| formula | space group | theory | remark | result |
|---|---|---|---|---|
| S$_8$SnTiWZr | P$\bar{1}$ | PET-MAD-S 1.6 (machine-learned potential) | - | Voigt–Reuss–Hill shear modulus 26.13 GPa; aggregate Young's modulus Y (VRH) 62.75 GPa; highest Γ-point phonon frequency of the simulation cell 366.1 1/cm; ν$_H$ 0.201; polycrystalline longitudinal elastic wave velocity v$_l$ 3.986 km/s; transverse wave speed c$_T$ in a polycrystalline solid 2.439 km/s |
| As$_3$In$_7$P$_4$ | R3m | PET-OMAD-S (machine-learned potential) | - | Voigt–Reuss–Hill shear modulus 28.10 GPa; aggregate Young's modulus Y (VRH) 72.90 GPa; C$_{11}$ 104.8 GPa; C$_{12}$ 41.63 GPa; C$_{13}$ 33.98 GPa; C$_{33}$ 110.8 GPa |
| Au$_2$GeSe$_2$Te$_2$Zn | P1 | PET-MAD-S 1.6 (machine-learned potential) | - | Voigt–Reuss–Hill shear modulus 10.60 GPa; aggregate Young's modulus Y (VRH) 27.20 GPa; ν$_H$ 0.283; polycrystalline longitudinal elastic wave velocity v$_l$ 2.214 km/s; transverse wave speed c$_T$ in a polycrystalline solid 1.219 km/s; Debye characteristic temperature from elastic data 134.0 K |
| Ca2AuZn3 | R-3m | MACE-MPA-0 (machine-learned potential) | - | Voigt–Reuss–Hill shear modulus 25.45 GPa; aggregate Young's modulus Y (VRH) 66.18 GPa; C$_{11}$ 91.93 GPa; C$_{12}$ 39.02 GPa; C$_{13}$ 38.09 GPa; C$_{33}$ 83.50 GPa |
| CaMoN$_2$ | P6$_3$/mmc | PET-MAD-S 1.6+D3(BJ) (machine-learned potential) | - | Voigt–Reuss–Hill shear modulus 160.5 GPa; aggregate Young's modulus Y (VRH) 388.4 GPa; C$_{11}$ 435.4 GPa; C$_{12}$ 153.6 GPa; C$_{13}$ 87.14 GPa; C$_{33}$ 482.7 GPa |
| LaMgPt | P4/nmm | MACE-MPA-0 (machine-learned potential) | - | Voigt–Reuss–Hill shear modulus 19.94 GPa; aggregate Young's modulus Y (VRH) 53.80 GPa; C$_{11}$ 82.08 GPa; C$_{12}$ 61.18 GPa; C$_{13}$ 49.87 GPa; C$_{33}$ 62.97 GPa |
| Hg3ZnSeSTe2 | Amm2 | DFT-LDA | - | Voigt–Reuss–Hill shear modulus 16.07 GPa; aggregate Young's modulus Y (VRH) 43.95 GPa; highest Γ-point phonon frequency of the simulation cell 250.3 1/cm; energy of mixing ΔE$_{mix}$ (reference states: Hg$_3$ZnSe$_2$Te$_2$ and Hg$_3$ZnS$_2$Te$_2$, both in space group Amm2) -3.360 meV atom⁻¹; ν$_H$ 0.367; polycrystalline longitudinal elastic wave velocity v$_l$ 3.182 km/s |
| Zr3Ti3Zn2Si | P-62m | PET-OMAD-S (machine-learned potential) | - | Voigt–Reuss–Hill shear modulus 32.32 GPa; aggregate Young's modulus Y (VRH) 87.85 GPa; C$_{11}$ 150.8 GPa; C$_{12}$ 64.62 GPa; C$_{13}$ 97.17 GPa; C$_{33}$ 115.2 GPa |
| AuLiP$_2$ | C2/m | PET-MAD-S 1.6 (machine-learned potential) | - | Voigt–Reuss–Hill shear modulus 27.58 GPa; aggregate Young's modulus Y (VRH) 68.27 GPa; ν$_H$ 0.238; polycrystalline longitudinal elastic wave velocity v$_l$ 3.718 km/s; transverse wave speed c$_T$ in a polycrystalline solid 2.181 km/s; Debye characteristic temperature from elastic data 269.6 K |
| AlCo$_6$Hf$_3$In$_2$ | Immm | MACE-MPA-0 (machine-learned potential) | - | Voigt–Reuss–Hill shear modulus 79.61 GPa; aggregate Young's modulus Y (VRH) 206.3 GPa; highest Γ-point phonon frequency of the simulation cell 300.4 1/cm; energy of mixing ΔE$_{mix}$ (reference states: HfCo$_2$Al and HfCo$_2$In, both in space group Fm$\bar{3}$m) 7.538 meV atom⁻¹; ν$_H$ 0.296; polycrystalline longitudinal elastic wave velocity v$_l$ 5.020 km/s |
| silver selenogallate | P4$_2$/m | DFT (PBEsol) | - | Voigt–Reuss–Hill shear modulus 3.30 GPa; aggregate Young's modulus Y (VRH) 8.70 GPa; C$_{11}$ 12.80 GPa; C$_{12}$ 1.60 GPa; C$_{13}$ 3.26 GPa |
| BrCClN$_2$Sr$_2$ | Cm | MACE-MPA-0 (machine-learned potential) | - | Voigt–Reuss–Hill shear modulus 16.52 GPa; aggregate Young's modulus Y (VRH) 43.77 GPa; ν$_H$ 0.325; polycrystalline longitudinal elastic wave velocity v$_l$ 4.283 km/s; transverse wave speed c$_T$ in a polycrystalline solid 2.181 km/s; Debye characteristic temperature from elastic data 257.4 K |
| CoFe$_2$Sn | F$\bar{4}$3m | PET-OMat-S (machine-learned potential) | - | Voigt–Reuss–Hill shear modulus 66.90 GPa; aggregate Young's modulus Y (VRH) 173.6 GPa; C$_{11}$ 189.9 GPa; C$_{12}$ 119.0 GPa; C$_{44}$ 102.2 GPa; ν$_H$ 0.297 |
| GaPbTi$_4$ | P$\bar{6}$m2 | HSE03 | - | Voigt–Reuss–Hill shear modulus 62.42 GPa; aggregate Young's modulus Y (VRH) 160.4 GPa; C$_{11}$ 216.3 GPa; C$_{12}$ 118.7 GPa; C$_{13}$ 51.80 GPa; C$_{33}$ 244.5 GPa |
| P2Se3 | P-3m1 | MACE-MPA-0+D3(BJ) (machine-learned potential) | - | Voigt–Reuss–Hill shear modulus 19.17 GPa; aggregate Young's modulus Y (VRH) 50.46 GPa; C$_{11}$ 77.17 GPa; C$_{12}$ 33.99 GPa; C$_{13}$ 30.51 GPa; C$_{33}$ 68.68 GPa |
| W3MoGeSi7 | P4mm | PET-MAD-S 1.6 (machine-learned potential) | - | Voigt–Reuss–Hill shear modulus 169.8 GPa; aggregate Young's modulus Y (VRH) 395.0 GPa; C$_{11}$ 357.4 GPa; C$_{12}$ 112.7 GPa; C$_{13}$ 90.22 GPa; C$_{33}$ 462.9 GPa |
| Ni3O8 | R-3 | SevenNet-l3i5 (machine-learned potential) | not the ground state | Voigt–Reuss–Hill shear modulus 43.38 GPa; aggregate Young's modulus Y (VRH) 113.2 GPa; C$_{11}$ 158.7 GPa; C$_{12}$ 75.26 GPa; C$_{13}$ 60.93 GPa; C$_{33}$ 160.9 GPa |
| Mg$_4$MnSe$_2$Te$_3$ | Imm2 | PET-OMat-S (machine-learned potential) | not the ground state | Voigt–Reuss–Hill shear modulus 13.65 GPa; aggregate Young's modulus Y (VRH) 36.71 GPa; ν$_H$ 0.344; polycrystalline longitudinal elastic wave velocity v$_l$ 3.924 km/s; transverse wave speed c$_T$ in a polycrystalline solid 1.913 km/s; Debye characteristic temperature from elastic data 204.0 K |
| Ba$_3$O$_9$Sc$_4$ | R$\bar{3}$ | MACE-MPA-0+D3(BJ) (machine-learned potential) | - | Voigt–Reuss–Hill shear modulus 66.28 GPa; aggregate Young's modulus Y (VRH) 169.1 GPa; ν$_H$ 0.275; polycrystalline longitudinal elastic wave velocity v$_l$ 6.378 km/s; transverse wave speed c$_T$ in a polycrystalline solid 3.551 km/s; Debye characteristic temperature from elastic data 482.5 K |
| LaCoPoO6 | P312 | PET-MAD-S 1.6 (machine-learned potential) | - | Voigt–Reuss–Hill shear modulus 52.92 GPa; aggregate Young's modulus Y (VRH) 140.6 GPa; C$_{11}$ 239.9 GPa; C$_{12}$ 119.0 GPa; C$_{13}$ 96.17 GPa; C$_{33}$ 161.8 GPa |
| MgHf2C | R3m | PET-MAD-S 1.6 (machine-learned potential) | - | Voigt–Reuss–Hill shear modulus 50.59 GPa; aggregate Young's modulus Y (VRH) 126.4 GPa; relative total energy (P63/mmc phase taken as zero) 9.38 meV atom⁻¹; ν$_H$ 0.250 |
| tetragonal Li2 Pb1 Ra1 Se4 | I-42m | PET-MAD-S 1.6 (machine-learned potential) | - | Voigt–Reuss–Hill shear modulus 13.71 GPa; aggregate Young's modulus Y (VRH) 35.42 GPa; C$_{11}$ 50.68 GPa; C$_{12}$ 22.05 GPa; C$_{13}$ 19.25 GPa; C$_{33}$ 36.52 GPa |
| ZrIr2Zn | P4/mmm | PET-OMat-S (machine-learned potential) | - | Voigt–Reuss–Hill shear modulus 80.21 GPa; aggregate Young's modulus Y (VRH) 212.1 GPa; C$_{11}$ 272.5 GPa; C$_{12}$ 149.9 GPa; C$_{13}$ 163.7 GPa; C$_{33}$ 291.6 GPa |
| GaIn$_3$Te$_{10}$ | Cm | PET-MAD-S 1.6+D3(BJ) (machine-learned potential) | - | Voigt–Reuss–Hill shear modulus 10.57 GPa; aggregate Young's modulus Y (VRH) 26.84 GPa; highest Γ-point phonon frequency of the simulation cell 233.1 1/cm; ν$_H$ 0.270 |
| Cd$_5$MgTe$_7$Zn | Cm | PET-OMat-S (machine-learned potential) | - | Voigt–Reuss–Hill shear modulus 13.70 GPa; aggregate Young's modulus Y (VRH) 36.46 GPa; highest Γ-point phonon frequency of the simulation cell 243.7 1/cm; ν$_H$ 0.330; polycrystalline longitudinal elastic wave velocity v$_l$ 3.216 km/s; transverse wave speed c$_T$ in a polycrystalline solid 1.619 km/s |
| Ge$_3$S$_2$Se$_2$Sn$_3$Te$_2$ | Cm | MACE-MPA-0 (machine-learned potential) | - | Voigt–Reuss–Hill shear modulus 10.22 GPa; aggregate Young's modulus Y (VRH) 27.17 GPa; highest Γ-point phonon frequency of the simulation cell 221.4 1/cm; ν$_H$ 0.330; polycrystalline longitudinal elastic wave velocity v$_l$ 2.735 km/s; transverse wave speed c$_T$ in a polycrystalline solid 1.379 km/s |
| BiLu$_2$O$_8$P | C2 | DFT (PBEsol) | - | Voigt–Reuss–Hill shear modulus 42.94 GPa; aggregate Young's modulus Y (VRH) 118.0 GPa; ν$_H$ 0.374; polycrystalline longitudinal elastic wave velocity v$_l$ 5.014 km/s; transverse wave speed c$_T$ in a polycrystalline solid 2.249 km/s |
| Hg$_4$S$_3$Se | Pmn2$_1$ | PET-OMat-S (machine-learned potential) | - | Voigt–Reuss–Hill shear modulus 15.33 GPa; aggregate Young's modulus Y (VRH) 41.45 GPa; ν$_H$ 0.352; polycrystalline longitudinal elastic wave velocity v$_l$ 3.037 km/s; transverse wave speed c$_T$ in a polycrystalline solid 1.453 km/s; Debye characteristic temperature from elastic data 160.3 K |
| Ga$_4$Hf$_3$Mo$_2$Ti$_3$ | C2/m | SevenNet-0 (machine-learned potential) | - | Voigt–Reuss–Hill shear modulus 17.57 GPa; aggregate Young's modulus Y (VRH) 50.53 GPa; highest Γ-point phonon frequency of the simulation cell 216.9 1/cm; energy of mixing ΔE$_{mix}$ (reference states: Ti$_3$MoGa$_2$ and Hf$_3$MoGa$_2$, both in space group Cmmm) 19.29 meV atom⁻¹; ν$_H$ 0.438; polycrystalline longitudinal elastic wave velocity v$_l$ 4.159 km/s |
| BeCd$_4$SSe$_4$ | Imm2 | PET-OMat-S (machine-learned potential) | - | Voigt–Reuss–Hill shear modulus 18.69 GPa; aggregate Young's modulus Y (VRH) 49.93 GPa; ν$_H$ 0.335; polycrystalline longitudinal elastic wave velocity v$_l$ 3.845 km/s; transverse wave speed c$_T$ in a polycrystalline solid 1.914 km/s; Debye characteristic temperature from elastic data 215.1 K |
| KRhS$_2$ | P$\bar{3}$m1 | PET-OMAD-S (machine-learned potential) | - | Voigt–Reuss–Hill shear modulus 35.77 GPa; aggregate Young's modulus Y (VRH) 91.70 GPa; C$_{11}$ 134.1 GPa; C$_{12}$ 51.94 GPa; C$_{13}$ 38.67 GPa; C$_{33}$ 109.7 GPa |
| Ti2Pt2AlSb | I-42d | DFT (PBEsol) | - | Voigt–Reuss–Hill shear modulus 62.77 GPa; aggregate Young's modulus Y (VRH) 165.4 GPa; C$_{11}$ 216.8 GPa; C$_{12}$ 120.3 GPa; C$_{13}$ 117.6 GPa |